With GLLB-SC, we obtain for monoclinic zirconium molybdenum tungsten oxide (ZrMoWO$_8$) (space group Cm) (+1.5% uniaxial deformation along [010]) (remark: doubtful) a directional harmonic mean hole mass ⟨1/m$_h$*⟩⁻¹ of 2.367 m_e.
With PET-MAD-S 1.6+D3(BJ) (machine-learned potential), we obtain for trigonal sodium silver fluoride (Na$_2$AgF$_3$) (space group P$\bar{3}$m1) a volume per atom of 12.7 A^3/atom.
Calculations on tetragonal nickel aluminum silicide (Ni$_{12}$AlSi$_3$) (space group P4/mmm) (+1.5% uniaxial deformation along [001]) with HSE yield a DOS near E$_F$ (about ±0.4 eV) of 0.536 states/eV per atom, an energy relative to the unstrained structure of 0.992 meV/atom and a uniaxial stress σ (positive in tension) of 2.385 GPa.
With rVV10, we obtain for triclinic C$_6$H$_5$BrN$_2$ (space group P$\bar{1}$) (remark: doubtful) an electron effective mass of 5.44 m_e.
With r²SCAN, we obtain for trigonal Ge$_2$Ir$_5$Ni$_2$Si$_2$ (space group P3m1) a crystal density of 13.84 g/cm3, an average distance from each atom to its closest neighbor of 2.477 Å, a length of lattice vector a of 4.059 Å, a c of 10.76 Å and a mean distance between the Ir site and its first-shell neighbors of 2.693 Å.
With r²SCAN, we obtain for tetragonal Nb$_2$Mo$_2$AgCu$_3$ intermetallic (space group P4mm) ((001)-plane biaxial strain: -0.8%) a lattice strain Δd/d$_0$ of the (001) planes of 0.708 %.
With r²SCAN, we obtain for spinel GeNi$_2$O$_4$ a formation energy of -1.50 eV/atom.
With DD-RSH-CAM, we obtain for BaAs2Nb2O9 (space group I4/mmm) a calculated VBM–CBM gap of 2.78 eV.
With PBEsol+DMFT, we obtain for orthorhombic manganese iron germanide (MnFeGe) (space group Pmmn) (4 GPa) a largest persistent d-electron local moment in the paramagnet of 2.891 Bohr magnetons and a largest instantaneous d-shell moment m$_{inst}$ of 3.203 Bohr magnetons.
Calculations on rhombohedral titanium sulfide (TiS$_2$) (space group R$\bar{3}$m) (2 GPa) with BEEF-vdW yield a DOS near E$_F$ (about ±0.2 eV) of 0.126 states/eV per atom.
Calculations on hexagonal ordered Ga$_{0.5}$Al$_{0.5}$Se (space group P$\bar{6}$m2) ((0001)-plane biaxial strain: -2%) with HSE06+D3 yield a volume per atom of 24.5 A^3/atom.
Calculations on rhombohedral hafnium titanium vanadium nitride (HfTi$_2$V$_2$N$_5$) (space group R3m) with GGA-PBEsol yield a volume per atom of 9.4 A^3/atom.
Calculations on tetragonal barium lead titanium oxide (Ba$_2$Pb$_4$TiO$_8$) (space group I4/mmm) with HLE16 yield an optical transition energy (median) of 5.115 eV.
With GGA-PBEsol, we obtain for trigonal AuCu$_3$Sn$_4$ intermetallic (space group P$\bar{3}$m1) a formation energy of -0.11 eV/atom.
With r²SCAN, we obtain for tetragonal calcium zirconium oxide (Ca$_2$ZrO$_4$) (space group I4/mmm) a calculated VBM–CBM gap of 3.62 eV.
With r2SCANh, we obtain for hexagonal strontium iron oxide (SrFe$_2$O$_6$) (space group P6$_3$/mcm) (remark: not the ground state) a magnetization M of 0.67 μB per atom.
With GGA-PBEsol, we obtain for tetragonal GeRb$_2$Se$_4$Zn (space group P4/nbm) a calculated minimum direct band gap of 1.362 eV.
With GGA-PBEsol, we obtain for monoclinic AgAs$_3$Ge$_2$ (space group Cc) a volume per atom of 23.7 A^3/atom.
With HSE, we obtain for tetragonal MnAu$_3$ intermetallic (space group I4/mmm) (remark: not the ground state) a calculated VBM–CBM gap of 0.00 eV.
Calculations on cubic TiRuRhAl intermetallic (space group F$\bar{4}$3m) with LDA yield a ν$_H$ of 0.268, a longitudinal sound velocity v$_l$ (polycrystalline) of 6.968 km/s, a transverse acoustic velocity v$_T$ in polycrystalline form of 3.925 km/s and a Θ$_D$ (elastic) of 547.3 K.
Calculations on Ir2As3N (space group P21) with SG4 yield a calculated VBM–CBM gap of 0.18 eV.
Calculations on trigonal indium zirconium chloride (In$_2$ZrCl$_6$) (space group P$\bar{3}$m1) with SCAN+rVV10 yield a formation energy of -1.68 eV/atom.
Calculations on triclinic CH$_7$Ga$_3$O (space group P$\bar{1}$) with rVV10 (remark: doubtful) yield a directional harmonic mean hole mass ⟨1/m$_h$*⟩⁻¹ of 0.830 m_e.
With GGA-PBEsol, we obtain for tetragonal strontium tantalum oxide (SrTaO$_3$) (space group I4/mcm) a volume per atom of 12.9 A^3/atom.